Formula	Space group	System	Method	Remark	Result
(000-1) face of 4H-SiC with one H on each top C atom, after adsorbing 12.2 H atoms per nm²	-	reaction 1/2 H2(g) → H(surface), surface area of 0.98 nm² per cell	HSE06//r²SCAN+rVV10	r2SCAN+rVV10 missed its lab check on metals; a rebuilt layer, which a real surface needn't reach; on the hexagonally stacked one of this polytype's two terraces	mean reaction energy (from zero up to this coverage) 0.10 eV; mean reaction energy (from 8.1 per nm² up to this coverage) -0.02 eV
HfSe2-supported ZrSSe layer (S-Zr-Se upward) in AbC BaC registry	-	atomic planes listed from the bottom, A/B/C for anions, layers strained to share one in-plane unit cell	HSE06 on r²SCAN+rVV10 geometries	not checked against measurements	computed band gap 1.2 eV
amorphous SiO2 with 4.1 OH per nm²	-	Sn atom (in C6H18N3Sn; bonded to 3 N, and to O of the surface) of the adsorbed product of the step O-H* + Sn(NMe2)4 → O-Sn(NMe2)3* + HNMe2, coverage 0.69 per nm²	PBEsol ΔSCF on r²SCAN+rVV10 geometries	not checked against measurements; one small patch, and a learned potential made the glass; the surface is metastable, as it has a lower form; the product may have lower forms	core-level Sn 3d5/2 binding-energy shift (relative to Sn bonded to 4 N in gaseous Sn(NMe2)4) 1.08 eV
monoclinic ZrO2	P21/c, No. 14	defect pair of a N dopant on an O site and an Y dopant on a Zr site, charge +3, spin 1/2, on the O site with 3 Zr at a mean 2.09 Å, about C1 symmetry, nucleus: O with 1 N at 1.34 Å and 3 Zr at 2.28 to 2.58 Å, 1.34 Å from the atom with the most spin	hybrid DFT (HSE06)	-	net p spin on the atom (in its PAW sphere) 0.135 electrons
Si3Ge (P-4m2) with Ti on 2.08% of the Si sites (7.5×10²⁰ cm⁻³)	-	ordered alloy, periodic array of neutral dopants, site beside 2 Si and 2 Ge, at the undoped r2SCAN lattice, no spin-orbit coupling	HSE06 on r²SCAN geometries	this method missed its lab check	computed change in the band gap on doping (between the host-like band edges) 0.171 eV
ZnSe	F-43m	As on Se's site at the Se core of the 30° Shockley partial, Burgers vector 1/6⟨112⟩, line along ⟨110⟩, glide plane (111), lowest core structure found, one defect per 16.0 Å of line	DFT (r2SCAN)	this method missed its lab check in Si; includes the potential of a charged line, which depends on the cell	binding energy to the dislocation (positive if they attract, Fermi level 0.59 eV above the valence band) 1.50 eV; binding energy to the dislocation (positive if they attract, Fermi level 1.77 eV above the valence band) -0.22 eV
sinoite (Si2N2O)	-	defect pair of a F dopant on an O site and a P dopant on a Si site, charge +1, spin 1/2, about C1 symmetry, nucleus: N with 1 P at 1.65 Å and 2 Si at 1.77 to 1.78 Å, 1.65 Å from the atom with the most spin	r²SCAN on HSE06 geometries	-	quadrupole coupling eQVzz/h of ¹⁴N -2.66 MHz; net spin on the atom (in its Voronoi cell) 0.134 electrons
monoanion [CeF3(OH)(H2O)2]⁻ in water solution	-	roughly octahedral, doublet	B3LYP-D4/C-PCM with no outer waters	-	O-H bond length of the most positive H 0.969 Å; zero-point energy 162.7 kJ/mol; coordination number of Ce 6
reaction HfCp2Cl2* + Si* → HfCp2Cl* + SiCl* on Si-terminated HfSi(210) (axes b < c < a)	-	-	harmonic transition-state theory on RPBE//rev-vdW-DF2	only an estimate, as no saddle converged	log10 of the forward rate constant in s⁻¹ (200 °C, per site at unit coverages) 3.6; log10 of the forward rate constant in s⁻¹ (300 °C, per site at unit coverages) 5.2; log10 of the forward rate constant in s⁻¹ (400 °C, per site at unit coverages) 6.2; log10 of the backward rate constant in s⁻¹ (300 °C, per site at unit coverages) 12.9
(110)-oriented CuCl surface	-	reaction Cu(NMe3)* + NMe3(g) → Cu(NMe3)2* at a top Cu atom (originally bonded to 3 Cl), surface area of 1.60 nm² per cell	HSE06-D3(BJ)//r²SCAN+rVV10	not checked against measurements; the whole slab distorted, so it may not be the real surface	reaction energy of the ligand's uptake -0.71 eV
HfC	Fm-3m, No. 225	Pd dopant on a C site	DFT (r2SCAN)	-	Bader charge of Pd -1.26 e; magnetic moment of Pd 0 μB; relaxation volume 14.9 Å³; shortest Pd-Hf distance 2.53 Å
a free-standing (101) film of 6 cation layers cut from tetragonal (P42/nmc) ZrO2	-	indexed on a 3.6 × 3.6 × 5.2 Å cell, bare, doped with 1 Ta for Zr and 1 N for O per 45 Å² cell, dopants in the second cation layer	PBEsol on r²SCAN+rVV10 geometries	the same calculation in r2SCAN+rVV10 missed its lab check	segregation energy from the film's middle (negative if favorable) -0.184 eV per Ta